Within PBE, MnFe2Co (space group R-3m) (remark: doubtful) is found to have a cell volume per atom of 11.0 Å³/atom.